Computed values

crystal & system & functional & remark & hole barrier height for polarization directed toward the interface [eV] \\
\hline
ferroelectric o-phase (Pca21) ZrO$_{2}$ (001) layer between two grounded Rh (111) contacts & 8-cation-layer monodomain film, abrupt interfaces, face-centered cubic rhodium strained to match, cubic fluorite as the polarization reference & LDA on r2SCAN+rVV10 geometries & the same calculation in HSE06 missed its lab check & 1.55 \\